Computed values

spinel MgGa<sub>2</sub>O<sub>4</sub> [Fd-3m], neutral V<sub>Mg</sub>, 28-atom cell; DFT (PBE); total magnetic moment per cell 2 Bohr magnetons; largest atomic spin magnetic moment 0.394 Bohr magnetons
orthorhombic CrVO<sub>4</sub>, Mo<sub>V</sub>, 16.7% Mo; PBEsol+U; total magnetic moment per cell 19 Bohr magnetons; largest atomic spin magnetic moment 3.032 Bohr magnetons